{"formula": "rock-salt HfN", "sg": "Fm-3m", "case": "V substituting for Hf, 1 in 16", "xc": "DFT (LDA)", "density of states within about 0.4 eV of the Fermi energy [states/eV per atom]": 0.300}
{"formula": "zirconium tungsten nitride (ZrWN2)", "sg": "P-6", "xc": "DFT (r2SCAN)", "density of states within about 0.4 eV of the Fermi energy [states/eV per atom]": 0.151}
{"formula": "Cu", "sg": "Fm-3m", "case": "neutral Cu vacancy, 27-atom cell", "xc": "PW91", "density of states within about 0.4 eV of the Fermi energy [states/eV per atom]": 0.257}
{"formula": "Mg-Cu-Al compound MgCuAl2", "sg": "Cmcm", "case": "point defect V_Al[0], calculated in a cell of 32 atoms", "xc": "DFT (r2SCAN)", "density of states within about 0.4 eV of the Fermi energy [states/eV per atom]": 0.288}
{"formula": "orthorhombic WIr3O8", "sg": "Immm", "case": "Bi on the Ir site (site 1 of 2), 1-in-6 replacement", "xc": "DFT (LDA)", "density of states within about 0.4 eV of the Fermi energy [states/eV per atom]": 0.425}
{"formula": "Mn-Ni-Al compound MnNi3Al4", "sg": "P4/mmm", "xc": "DFT-PBE", "density of states within about 0.4 eV of the Fermi energy [states/eV per atom]": 0.470, "DOS spin polarization near E_F [%]": -12.13, "maximum site-projected spin moment [Bohr magnetons]": 2.056}
{"formula": "HfZrN2", "sg": "P2/m", "xc": "DFT-PBEsol", "density of states within about 0.4 eV of the Fermi energy [states/eV per atom]": 0.300}
{"formula": "Ba-Fe-Al compound BaFe2Al9", "sg": "P6/mmm", "case": "point defect O_i[0], calculated in a cell of 24 atoms", "xc": "DFT (r2SCAN)", "density of states within about 0.4 eV of the Fermi energy [states/eV per atom]": 0.426}